Within r²SCAN, LiCo₄Si₈ in Pm3̄m, cubic is found to have a magnetic moment per atom of 0.00 μB per atom.